r²SCAN gives SrHf18C4N17 [C2/m, no. 12] an energy of formation of -1.7 eV/atom.
r²SCAN gives Rb2PaTaO6 [Fm-3m, no. 225] an energy of formation of -3.1 eV/atom.
r²SCAN gives Au3Ti10N9 [R-3m] an energy of formation of -1.6 eV/atom.
r²SCAN predicts that CmHf6TaO16 [P1] has an energy of formation of -3.7 eV/atom.
GGA-PBEsol gives ScAl [I-4m2] an energy of formation of -0.4 eV/atom.
r2SCAN+U+rVV10 gives MnPtI4 [P4_2/mcm, no. 132] an energy of formation of -0.3 eV/atom.
GGA-PBEsol predicts that ZrNbNi6 [Pmm2, no. 25] has an energy of formation of -0.4 eV/atom.
r²SCAN gives Si [P2/m, no. 10] an energy of formation of 0.1 eV/atom.
r²SCAN gives Zn8Co15ScS32 [R-3m, no. 166] an energy of formation of -0.7 eV/atom.
HSE predicts that Ga2B2O5 [C2/c, no. 15] has an energy of formation of -2.1 eV/atom.
r2SCAN+rVV10 gives TlY2Cl7 [P2_1/c, no. 14] an energy of formation of -2.4 eV/atom.
r²SCAN predicts that Ca4NiO6 [R-3c, no. 167] has an energy of formation of -2.6 eV/atom.
r²SCAN gives MnCo [P4/mmm, no. 123] an energy of formation of -0.1 eV/atom.
r²SCAN gives Ta2Mo2C3 [C2/m] an energy of formation of -0.4 eV/atom.
HSE gives BiAs3O6 [P-1, no. 2] an energy of formation of -1.2 eV/atom.
r²SCAN gives ZrNbCAs [P-6m2, no. 187] an energy of formation of -1.0 eV/atom.
r2SCAN+rVV10 gives Ba6WH6O6 [R-3, no. 148] an energy of formation of -1.8 eV/atom.
r²SCAN gives Nb5Re3 [Im-3m, no. 229] an energy of formation of -0.3 eV/atom.
r²SCAN gives WB3 [P-6m2, no. 187] an energy of formation of -0.3 eV/atom.
HSE predicts that Ba3Bi2(PO4)4 [C2/c, no. 15] has an energy of formation of -2.5 eV/atom.
r2SCAN+rVV10 gives NaSmS2 [R-3m, no. 166] an energy of formation of -2.1 eV/atom.
r²SCAN predicts that ordered Sc0.8In0.2N [I4/m, no. 87] has an energy of formation of -1.7 eV/atom.
r²SCAN gives Li3PaS4 [P2/c, no. 13] an energy of formation of -1.7 eV/atom.
HSE gives LaHfNbO6 [Pna2_1, no. 33] an energy of formation of -3.4 eV/atom.
r2SCAN+rVV10 gives TlSi3As3 [P63/m] an energy of formation of 0.0 eV/atom.
r²SCAN gives Cs2Hg [P4_2/mnm, no. 136] an energy of formation of -0.1 eV/atom.
r2SCAN+rVV10 predicts that RaB2O4 [Pnnm, no. 58] has an energy of formation of -2.9 eV/atom.
r2SCAN+rVV10 predicts that CsY3Hf2Zr2N8 [R-3m, no. 166] has an energy of formation of -1.9 eV/atom.
r2SCAN+U gives Hf2TiO6 [C2/c, no. 15] an energy of formation of -3.6 eV/atom.
r²SCAN predicts that Cs3CoFeWN4 [P1] has an energy of formation of -0.3 eV/atom.
r²SCAN predicts that TaVC2 [I4_1/amd, no. 141] has an energy of formation of -0.6 eV/atom.
HSEsol gives wurtzite-derived BeCN2 an energy of formation of -0.6 eV/atom.